Calculations on TlLuTe2 (R-3m, No. 166) with r2SCAN+rVV10 with HSE06 band edges yield a p type limit above valence band of -1.39 eV and a n type limit below conduction band of 0.51 eV.
Calculations on Na2CuH3 (Cmce, No. 64) with r2SCAN with HSE06 band edges (remark: only lower bounds) yield a p type limit above valence band of 0.61 eV and a n type limit below conduction band of 1.26 eV.
Calculations on SrCa2Te3 (Immm, No. 71) with r2SCAN+rVV10 with HSE06 band edges (remark: only lower bounds) yield a p type limit above valence band of -0.50 eV and a n type limit below conduction band of -1.12 eV.
Calculations on CdZn3O4 (Pmn21) with r2SCAN with HSE06 band edges yield a p type limit above valence band of 0.17 eV and a n type limit below conduction band of -1.74 eV.